Computed values

When a Ga vacancy near the interface of SiO₂ on the polar faces of GaN (at a depth of 3.3 Å in GaN, measured from interface 1 between its Ga face (0001) and SiO₂) is calculated with HISS (remark: one site in one model; a metastable level in HSE06; a broken-symmetry spin state; the same calculation in HSE06 missed its lab check), the transition level above valence band of GaN (+1/0) is 0.98 eV.